Computed values

HSE06 gives O vacancy with 2 added F atoms near the amorphous HfO2/amorphous In2O3 interface (6.5 Å deep in a-In2O3, measured from interface 1) (remark: one site in one model; a lower structure may be missing; its depth differs with its charge; not checked against measurements) a F binding energy, positive when bound, referenced to 2 separate F_i 5.8 Å into a-In2O3, EF at the VBM of a-In2O3 of 3.11 eV and a binding energy (positive if bound) relative to 2 separate atoms of interstitial F 5.8 Å into the amorphous In2O3, Fermi level at mid-gap of amorphous In2O3 of 2.10 eV.

G0W0@ωB97X-D3(BJ)//ωB97X-D3(BJ) predicts that gaseous RhCl(CO)2 (name: dicarbonylchlororhodium) (remark: not checked against measurements) has an IE of occupied level 13, numbered from the top with degenerate levels merged of 23.7 eV and an IE of occupied level 14, numbered from the top with degenerate levels merged of 35.9 eV.

CCSD(T)//ωB97X-D3(BJ) predicts that the gas-phase dissociation ZrH(vinyl)3 → ZrH(vinyl)2 + C2H3 (remark: not checked against measurements) has a ΔE_diss(0 K) of 3.50 eV.

harmonic transition-state theory on RPBE//rev-vdW-DF2 gives the conversion of Ta(NH2)I3* + H* to Ta(NH2)I2* + HI* on the N termination of ε-TaN(10-11) (remark: the path's real top is probably higher; only an estimate, as no saddle converged) a log10 of the forward rate constant in s⁻¹ at 200 °C, per site at unit coverages of -7.3, a log10 of the forward rate constant in s⁻¹ at 300 °C, per site at unit coverages of -3.8, a log10 of the forward rate constant in s⁻¹ at 400 °C, per site at unit coverages of -1.3 and a log10 of the reverse rate constant in s⁻¹ at 300 °C, per site at unit coverages of 9.8.

r2SCAN+rVV10 predicts that the etch step (*N)2(*NH)Ge(NH2) + HF(g) + H2O(g) → (*N)2(*NH)GeF + H2O(g) + NH3(g) (HF replacing NH2, with H2O as the proton's relay; Ge in place of the reacting Si atom) on NH2/NH-terminated β-Si3N4(0001) (6.0 NH2/nm², 6.0 NH/nm²) (in-plane cell area of 1.50 nm²) has a change in zero-point energy on co-adsorption of the two molecules before they react of 0.17 eV.

HSE06 on r2SCAN geometries gives an O atom (neighbours Ga at 1.87 Å (which has 3 O), Ga at 1.88 Å (4 O), Zn at 1.90 Å (3 O); 2.89 Å from the defect) at an O vacancy holding one H (charge 0; as H on metal; the missing O was bonded to 2 Ga and 2 Zn; nearest metals Zn at 1.8 Å, Ga at 2.1 Å, Zn at 2.6 Å, Ga at 2.8 Å and Zn at 3.1 Å) in amorphous Ga-Zn oxide (Ga:Zn = 1:1) (remark: not checked against measurements; a learned potential made the glass; it may ionize in a larger cell; this form is never the stable one in HSE06) a ¹⁷O isotropic hfcc of -166 MHz, a principal ¹⁷O HFCC (smallest in magnitude) of -160 MHz, a ¹⁷O hyperfine coupling Ayy (intermediate-magnitude principal value) of -160 MHz and a ¹⁷O hyperfine principal value (largest in magnitude) of -179 MHz.

ωB97M-V//r2SCAN+rVV10 predicts that the reaction O-Hf(NEtMe)3* + AcOH → O-Hf(NEtMe)2(OAc)* + HNEtMe (co-reactant's ligand exchange; following O-H* + Hf(NEtMe)4 → O-Hf(NEtMe)3* + HNEtMe; the grafted Hf is bonded to one O and one OH of the surface) on SiO2(101) surface (α-cristobalite) bearing 4.9 OH/nm² as single silanols (surface supercell of 1.63 nm²) (remark: not checked against measurements) has a pre-reaction adsorption energy, negative when bound of -0.99 eV and an overall reaction energy at the best site found, separated reactants to separated products of -1.26 eV.

rev-vdW-DF2 on r2SCAN+rVV10 geometries gives Ti adatom on freestanding pristine 1H-MoS2 monolayer, biaxially stretched by 4% (remark: not checked against measurements; may not be converged; assumes that the spin changes freely) an energy barrier for passing through the monolayer from its lowest-energy site of 1.07 eV.

binary-encounter-Bethe (BEB) theory on G0W0 levels//ωB97X-D3(BJ) predicts that gaseous Ir(hfac)(C2H4) (name: (ethylene)(hexafluoroacetylacetonato)iridium) (remark: not checked against measurements) has a total electron-impact ionization cross section at 50 eV of 27.6 Å², a total electron-impact ionization cross section at 70 eV of 30.6 Å², a total electron-impact ionization cross section at 100 eV of 31.2 Å², a total electron-impact ionization cross section at 200 eV of 26.6 Å², a total electron-impact ionization cross section at 500 eV of 16.7 Å² and a total electron-impact ionization cross section at 1000 eV of 10.4 Å².

HSE06 predicts that the Al_Si-Al_Si associate in 3C-SiC (3C, q = -1, S = 1/2, approx. C2v) has a total net spin on aluminum atoms of 0.06 electrons, a total net spin on carbon atoms of 0.92 electrons and a total net spin on silicon atoms of 0.02 electrons.

r2SCAN gives Pca2₁ Hf0.25Zr0.75O2 with 12.5% Ga on cation sites, compensated by vacancies on 3.12% of O sites (unstressed, one Zr21Hf7Ga4O62 SQS, +P to −P along the lowest unconstrained path located, 32 f.u. switched) (remark: not checked against measurements; the polar phase is strongly distorted) an activation barrier for ferroelectric switching of 75.1 meV per formula unit.

RPBE//rev-vdW-DF2 predicts that the reaction N2H4* → 2 NH2* on Ru(10-15) precovered with 2.2 tmm per nm² (1.35 nm² cell, tmm: trimethylenemethane) (remark: the layer has a lower arrangement that the search missed; counts from the reactant's rearranged layer; the search may have missed a lower arrangement of the layer) has a reverse reaction barrier with respect to separately adsorbed products of 3.49 eV and a change in apparent activation energy relative to the clean surface, both measured from the gas phase of 0.43 eV.

rev-vdW-DF2 predicts that the reaction Al(C2H5)Cl* → Al(C2H5)* + Cl* on Al/Ru-terminated RuAl(110) (remark: this method puts whole depositions too far uphill) has a ΔrE for separately adsorbed species of -0.03 eV.

optB88-vdW//rev-vdW-DF2 gives the reaction SiH2Cl2* → SiHCl2* + H* on Si-terminated NiSi2(111) precovered with 1.7 PF3 per nm² (1.15 nm² cell) (remark: the same calculation in rev-vdW-DF2 missed its lab check on clean surfaces' barriers) an Ea,app (from the gas-phase reactant) of -0.02 eV and a change in apparent activation energy relative to the clean surface, both measured from the gas phase of -0.12 eV.

LAK on r2SCAN geometries predicts that an In atom (bonded to 5 O and 1 H; to 6 O without the defect; 1.92 Å from the defect) at interstitial H (charge -1; as H on metal; nearest metals In at 1.9 Å, In at 1.9 Å, In at 2.8 Å, Ga at 3.0 Å and Ga at 3.1 Å) in non-crystalline In–Ga–Zn oxide with [In]:[Ga]:[Zn] = 2:3:1 (remark: such values missed their lab check, which had only other elements; a learned potential made the glass; usually not the lowest form at this charge; includes a lasting rearrangement of the glass) has a QCC C_Q for In-115 of 249 MHz.

rev-vdW-DF2 with HSE06 band edges predicts that the Mn_i defect in zinc-blende GaP (space group F-43m) (using elemental reference phases for the atomic chemical potentials) (remark: a lower state may be missing; not checked against measurements) has an energy of defect formation with the Fermi level at the gap centre of 2.34 eV and a favoured charge state with the Fermi energy at the middle of the band gap of 1 e.